Simulation summary

| Crystal | Symmetry | System | Functional | Remark | Result |
|---|---|---|---|---|---|
| trigonal La2SbI2 | P-3m1 | - | vdW-DF3-opt2 | - | ΔH_f -1.43 eV atom⁻¹ |
| GdNi2Al | Pmma | - | r²SCAN | - | ρ 7.60 g/cm³; formation energy ΔE_cp relative to the most competing phases 34 meV per atom; cohesive energy of the solid 4.72 eV atom⁻¹; D(E_F) 0.44 per eV per atom |
| orthorhombic Ti3PN | Cmcm | - | r²SCAN | - | G-modulus 124 GPa; modulus of elasticity 309 GPa |
| trigonal Ba2Zn(PO4)2 | P-3m1 | (10-11) surface | r²SCAN | the crystal distorts in a learned potential | semi-local DFT ionization potential (IP) 5.37 eV; semilocal EA 0.18 eV |
| tetragonal Si2BP | I-42d | (112) surface | r²SCAN | - | surface energy σ 1.66 J m-2 |
| rhombohedral Bi2GeS4 | R-3m | - | r2SCAN+rVV10 | - | volume per atom 24.3 Å^3/atom |
| hexagonal Mg2IrAl3 | P6_3/mmc | (21-30) surface | r²SCAN | - | surface energy σ 1.08 J m-2 |
| rhombohedral Ca7MgZr8(BO3)16 | R-3 | (01-12) surface | r²SCAN | - | surface energy σ 0.77 J m-2 |
| cubic YHf3N4 | Pm-3m | - | r²SCAN | - | volume per atom 12.2 Å^3/atom |
| monoclinic Pr3CoC4 | C2/m | - | r²SCAN | - | volume per atom 16.4 Å^3/atom |
| Y4Ga2O9 | P21/c | start: r²SCAN | G0W0@r2SCAN | - | min. E_g^dir (G0W0, r2SCAN start) 6.07 eV; smallest vertical gap minus band gap by single-shot GW on r2SCAN orbitals 0.00 eV |
| tetragonal Sr8As5I | I-4 | - | G0W0 with spin-orbit coupling | - | theoretical bandgap energy 2.39 eV |
| cubic CdMnCr4S8 | F-43m | - | r²SCAN | - | net magnetic moment μ 0.50 μB per atom |
| trigonal LuGa32Al15O72 | P3 | - | r²SCAN | - | ρ 5.86 g/cm³; formation energy ΔE_cp relative to the most competing phases 34 meV per atom; cohesive energy of the solid 5.42 eV atom⁻¹ |
| rhombohedral Y2Rh3Ga | R-3m | - | r²SCAN | - | weighted surface energy γ̄ (Wulff shape) 1.63 J m-2; fraction of the Wulff shape covered by the predominant {hkl} family 18 %; flatness of the equilibrium crystal habit 1; elongation of the Wulff shape 1.03; Wulff shape sphericity Ψ 0.98; E_form (5 nm NP) -0.683 eV atom⁻¹ |
| tetragonal Ca5Au3 | I4/mcm | - | r²SCAN | - | net magnetic moment μ 0.00 μB per atom |